Calculated properties

## Y2ReC2 (Pnma)
r2SCAN results
magnetic moment: 0.00 Bohr magnetons per atom

## CrK3OF5 (P-1)
r²SCAN+U results
magnetic moment: 0.00 Bohr magnetons per atom

## half-Heusler BiPdLa
HSE06 results
magnetic moment: 0.00 Bohr magnetons per atom

## SnP2Se6 (R3)
r²SCAN+rVV10 results
magnetic moment: 0.00 Bohr magnetons per atom